{"compound": "Ta4NbTiC3", "space_group": "P3m1", "method": "r2SCAN+SOC", "volume per atom [Å³/atom]": 13.7}